r2SCAN meta-GGA run on silicon, substitutional Zn complexed with the F interstitial, charge state -1 (remark: such values missed their lab check; one k-point can split like atoms by about 0.3 eV; the frozen core may make Si's shifts 10 to 20% too large) finished: initial-state Si 2p core-level binding energy shift relative to the pristine crystal for an atom 2.4 Å from the defect center = -1.05 eV, silicon 2p initial-state core-level shift (CLS) in binding energy with respect to the pristine crystal, for the one atom with the lower value among 2 inequivalent types 2.6 Å from the center of the defect = -1.03 eV, initial-state ΔE_B(Si 2p) w.r.t. perfect crystal (one atom at r = 2.6 Å from defect center, higher-valued of 2 site types at this r) = 0.49 eV, initial-state Si 2p core-level binding energy shift relative to the pristine crystal for an atom 2.7 Å from the defect center = -1.03 eV, initial-state E_B(defective) − E_B(pristine) for Si 2p, averaged over 2 atoms 3.7 Å from the defect center = -0.33 eV, average initial-state Si 2p core-level shift (CLS, binding-energy scale) from pristine bulk for 2 atoms in the shell 3.8 Å from the defect center, lower in value of the shell's 2 environments = -0.29 eV